InP (space group F-43m), S on P's site at the P core of the 30° Shockley partial, Burgers vector 1/6⟨112⟩, line along ⟨110⟩, glide plane (111), core structure: glide set, with its core atoms paired along the line, one defect per 16.7 Å of line by dielectric-dependent r²SCAN hybrid on r²SCAN geometries (remark: the same calculation in r2SCAN missed its lab check in Si; includes the potential of a charged line, which depends on the cell) → defect–dislocation interaction energy at defect charge q = +1, with attraction counted as positive 0.03 eV
gallium arsenide (space group F-43m), C on Ga's site at the As core of the perfect 60° dislocation, Burgers vector 1/2⟨110⟩, line along ⟨110⟩, glide plane (111), core structure: glide set, with a 5/7 ring and a single period, one defect per 16.0 Å of line by HSE06 on r²SCAN geometries (remark: the same calculation in r2SCAN missed its lab check in Si; includes the potential of a charged line, which depends on the cell) → defect–dislocation interaction energy at defect charge q = +1, with attraction counted as positive 1.40 eV
silicon carbide (space group F-43m), N interstitial at the C-core 90° Shockley partial dislocation, Burgers vector 1/6⟨112⟩, line along ⟨110⟩, glide plane (111), core structure: glide set, with the double-period reconstruction, one defect per 12.3 Å of line by dielectric-dependent r²SCAN hybrid on r²SCAN geometries (remark: the same calculation in r2SCAN missed its lab check in Si) → defect–dislocation interaction energy at E_F = E_g/2 above the VBM, attraction counted as positive, charge 0 at the core and +1 in bulk 4.61 eV
Si (space group Fd-3m), interstitial Ag at the perfect 60° dislocation, Burgers vector 1/2⟨110⟩, line along ⟨110⟩, glide plane (111), core structure: glide set, with a 5/7 ring and its core atoms paired along the line, one defect per 15.4 Å of line by HSE06 on r²SCAN geometries (remark: the same calculation in r2SCAN missed its lab check) → defect–dislocation interaction energy, attraction counted as positive, Fermi energy 0.23 eV above the valence band edge 1.43 eV, defect–dislocation interaction energy, attraction counted as positive, Fermi energy 0.73 eV above the valence band edge 1.43 eV
germanium (space group Fd-3m), Al dopant at an Ge lattice site, 1/2⟨110⟩{001} Lomer edge dislocation,, Burgers vector 1/2⟨110⟩, line along ⟨110⟩, glide plane (001), core structure: 5/7 ring, one defect per 16.1 Å of line by HSE06 on r²SCAN geometries (remark: the same calculation in r2SCAN missed its lab check in Si; an electronic state is unsure; the crystal between the cell's cores is strongly sheared) → defect–dislocation interaction energy at defect charge q = -1, with attraction counted as positive 0.63 eV